Li2Fe3Pd3Ga8 (Pm-3m, #221); DFT (r2SCAN); atomic volume: 13.7 Å^3/atom
HfMo3O6 (P2/m); DFT (r2SCAN); atomic volume: 12.3 Å^3/atom
Cd9Br16 (R-3, #148); r2SCAN+rVV10; atomic volume: 27.6 Å^3/atom
GeVO(PO4) (P-1); r2SCAN+U; atomic volume: 12.5 Å^3/atom
Mn2GaPo (I4/mmm); DFT (r2SCAN); atomic volume: 22.0 Å^3/atom
Pd2CoSb (Fm-3m); DFT (PBEsol); atomic volume: 15.1 Å^3/atom
Pt2Au2IrO5 (P4/mbm, #127); DFT (r2SCAN); atomic volume: 13.7 Å^3/atom
SrIr2O5 (P-1, #2); r2SCAN+rVV10; atomic volume: 14.0 Å^3/atom
Y2Si (Pnma, #62), spin-restricted; DFT (r2SCAN); atomic volume: 25.3 Å^3/atom
W2N3 (P6322); DFT (r2SCAN); atomic volume: 10.8 Å^3/atom
Zn2CoF6 (R-3m, #166); r2SCAN+U; atomic volume: 12.2 Å^3/atom
AuGaGeO5 (Pmma); DFT (r2SCAN); atomic volume: 13.2 Å^3/atom
Cs4LiInSn3 (Cc, #9); DFT (r2SCAN); atomic volume: 44.5 Å^3/atom
Co3O2(TeO3) (P-1); r2SCAN+U+rVV10; atomic volume: 11.7 Å^3/atom
Au2SbO3 (P-1); r2SCAN+rVV10; atomic volume: 13.4 Å^3/atom
GeAs2Se5 (P2_1, #4); r2SCAN+rVV10; atomic volume: 26.9 Å^3/atom
Nb2VO5 (C2/m, #12); r2SCAN+U; atomic volume: 11.8 Å^3/atom
Ta3C (P6_322, #182); DFT (r2SCAN); atomic volume: 15.2 Å^3/atom
Mo3S7 (Cm, #8); r2SCAN+rVV10; atomic volume: 19.9 Å^3/atom
NiMnO3 (C2/m, #12); DFT (r2SCAN); atomic volume: 9.4 Å^3/atom
Cu7Sn (Pmmn, #59), spin-restricted; DFT (r2SCAN); atomic volume: 12.8 Å^3/atom
Al2TeS4 (P-1, #2); r2SCAN+rVV10; atomic volume: 23.8 Å^3/atom
Ti3Ge (Fm-3m, #225); DFT (r2SCAN); atomic volume: 16.0 Å^3/atom
HfZr2N4 (Cmc2_1, #36); DFT (r2SCAN); atomic volume: 12.1 Å^3/atom